[ωB97M-V/C-PCM//B3LYP-D4] aqueous Si–N cleavage of the Si(NHSiH3)2F-NHSiH3 cluster model of SiN_x with water as the reactant and H3PO4 as the promoter, 3 further explicit waters, etchant at 1 mol/L, associative path (remark: this method missed its lab check): Gibbs energy of the seventh transition state relative to the separated reactants (H transfer, 25 °C) = 22.1 kJ/mol, Gibbs free energy change ΔG from the free reactants to the 7th intermediate (adduct) at 25 °C = 18.1 kJ mol⁻¹, Gibbs energy of the eighth transition state relative to the separated reactants (Si-N breaks, 25 °C) = 27.4 kJ/mol, G(product complex) − G(separated reactants) at 25 °C = -12.5 kJ mol⁻¹